* LaAu2Zn2B (space group P4/mmm): GGA-PBEsol resistivity times mean free path, ρλ (in the basal plane) 11.42 10⁻¹⁶ Ω m², Poisson's ratio (Hill average) 0.323, longitudinal speed of sound in a polycrystal 4.116 km/s, transverse speed of sound in a polycrystal 2.105 km/s, elastic Debye temperature 269.5 K
* Pt2AuCu (space group P4/mmm): r2SCAN meta-GGA resistivity times mean free path, ρλ (in the basal plane) 6.841 10⁻¹⁶ Ω m², resistivity times mean free path, ρλ (along c) 10.67 10⁻¹⁶ Ω m²